According to r²SCAN + one-dimensional multiphonon theory with HSE06 coupling, Sn on Si's site next to interstitial Ni in diamond cubic Si (Fd-3m) (net spin 1 μB at charge +1 and 0 μB at charge 0) (remark: the pair isn't bound at some charges; one charge would lose its carrier to a band; depends on the cell's size; such values missed their lab check badly, and real capture can be far faster) has a σ_p (direct multiphonon, 300 K, q = 0) of 1.6e-17 cm².

According to DD-r²SCAN + one-dimensional multiphonon theory with HSE06 coupling, Hf-site Mg in polar orthorhombic HfO2 (Pca21) (total magnetic moment 0 μB for q = 0 and 1 μB for q = -1) (remark: one charge is never the lowest (negative U); the carrier changes its orbital on the way; one vibration describes it poorly; other routes probably dominate; such values missed their lab check badly, and real capture can be far faster) has a σ_p (direct multiphonon, 300 K, q = -1) of 1.8e-20 cm².

According to HSE06 + one-dimensional multiphonon theory, Hf-site Ge in HfZrO4 (Pc) (total magnetic moment 0 μB for q = 0 and 1 μB for q = -1) (remark: one charge is never the lowest (negative U); one vibration describes it poorly; from an extrapolated curve; such values missed their lab check badly, and real capture can be far faster) has a direct nonradiative multiphonon electron capture cross section at T = 300 K, initial charge state 0 of 8.5e-16 cm², a direct nonradiative multiphonon electron capture cross section at T = 150 K, initial charge state 0 of 9.9e-16 cm², a direct nonradiative multiphonon electron capture cross section at T = 450 K, initial charge state 0 of 7.7e-16 cm², an electron capture coefficient C_n at 300 K by direct multiphonon capture, initial charge state 0 of 7.4e-09 cm³/s and an E_σ for electron capture near 300 K, initial charge state q = 0 of 0.00 eV.

According to DD-r²SCAN + one-dimensional multiphonon theory with HSE06 coupling, a Ru interstitial defect in 4H-SiC (total magnetic moment 0 μB for q = +2 and 1 μB for q = +1) (remark: the carrier changes its orbital on the way; from an extrapolated curve; other routes probably dominate; such values missed their lab check badly, and real capture can be far faster) has a direct nonradiative multiphonon electron capture cross section at T = 300 K, initial charge state +2 of 3.3e-17 cm².

According to HSE06 + one-dimensional multiphonon theory, O-site C in m-ZrO2 (O site type: 4 × Zr at mean 2.21 Å, spin polarization 1 μB at q = -1 and 0 μB at q = -2) (remark: one charge is never the lowest (negative U); the host also self-traps holes; from an extrapolated curve; other routes probably dominate; such values missed their lab check badly, and real capture can be far faster) has a σ_p (direct multiphonon, 300 K, q = -2) of 1.8e-24 cm², a σ_p (direct multiphonon, 450 K, q = -2) of 1.5e-23 cm², a hole capture coefficient C_p at 300 K by direct multiphonon capture, initial charge state -2 of 1.1e-17 cm³/s and an apparent activation energy E_σ for hole capture at charge -2, from the cross-section near 300 K of 0.10 eV.

At the HISS + one-dimensional multiphonon theory with HSE06 coupling level, a defect pair of a H interstitial defect and the As vacancy in GaAs (magnetic moment 0 μB in charge state 0 and 1 μB in charge state -1, metastable configuration in charge states 0 and -1) (remark: one charge is never the lowest (negative U); such values missed their lab check badly, and real capture can be far faster) shows a direct nonradiative multiphonon electron capture cross section at T = 300 K, initial charge state 0 of 1.7e-15 cm².

According to HISS + one-dimensional multiphonon theory with HSE06 coupling, B-site Cr in c-BN (total magnetic moment 4 μB for q = -1 and 5 μB for q = -2) (remark: such values missed their lab check badly, and real capture can be far faster) has a direct nonradiative multiphonon electron capture cross section at T = 300 K, initial charge state -1 of 8.2e-18 cm².

At the HISS + one-dimensional multiphonon theory with HSE06 coupling level, a N interstitial in AlN (total magnetic moment 2 μB for q = +1 and 1 μB for q = 0) (remark: such values missed their lab check badly, and real capture can be far faster) shows a σ_p (direct multiphonon, 300 K, q = 0) of 2.5e-19 cm².

According to HSE06 + one-dimensional multiphonon theory, a H interstitial defect in cubic Y2O3 (N↑ − N↓ equivalent to 1 μB at q = 0 and 0 μB at q = -1, higher-lying local minimum at q = 0) (remark: one charge is never the lowest (negative U); the host also self-traps holes; from an extrapolated curve; near or past the s-wave limit, so it only shows fast capture; such values missed their lab check badly, and real capture can be far faster) has a σ_p (direct multiphonon, 300 K, q = -1) of 1.5e-14 cm², a σ_p (direct multiphonon, 150 K, q = -1) of 1.9e-14 cm², a σ_p (direct multiphonon, 450 K, q = -1) of 1.5e-14 cm², a hole capture coefficient C_p at 300 K by direct multiphonon capture, initial charge state -1 of 1.1e-07 cm³/s and an apparent activation energy E_σ for hole capture at charge -1, from the cross-section near 300 K of 0.00 eV.

According to r²SCAN + one-dimensional multiphonon theory with HSE06 coupling, Sc on Ga's site next to interstitial N in wurtzite GaN (P63mc) (net spin 2 μB at charge +1 and 1 μB at charge 0) (remark: from an extrapolated curve; other routes probably dominate; depends on where the coupling is taken; such values missed their lab check badly, and real capture can be far faster) has a direct nonradiative multiphonon electron capture cross section at T = 300 K, initial charge state +1 of 4.8e-15 cm².

According to HSE06 + one-dimensional multiphonon theory, a defect pair of a lattice vacancy and substitutional In in Ge (total magnetic moment 1 μB for q = 0 and 0 μB for q = -1) (remark: it has rearranged away from the named sites; a lower electronic state was found; the spin is unsure; depends on the cell's size; from an extrapolated curve; other routes probably dominate; such values missed their lab check badly, and real capture can be far faster) has a σ_p (direct multiphonon, 300 K, q = -1) of 2e-15 cm², a σ_p (direct multiphonon, 150 K, q = -1) of 7.7e-16 cm², a σ_p (direct multiphonon, 450 K, q = -1) of 3.8e-15 cm², a hole capture coefficient C_p at 300 K by direct multiphonon capture, initial charge state -1 of 3.8e-08 cm³/s and an apparent activation energy E_σ for hole capture at charge -1, from the cross-section near 300 K of 0.04 eV.

According to HISS + one-dimensional multiphonon theory with HSE06 coupling, Hf on In's site next to interstitial O in InGaZnO4 (P2/m) (with its cations ordered, on the In site with 6 O neighbours at a mean 2.19 Å, net spin 1 μB at charge 0 and 0 μB at charge -1) (remark: one charge is never the lowest (negative U); other routes probably dominate; such values missed their lab check badly, and real capture can be far faster) has a direct nonradiative multiphonon electron capture cross section at T = 300 K, initial charge state 0 of 2.3e-18 cm² and a σ_p (direct multiphonon, 300 K, q = -1) of 4e-19 cm².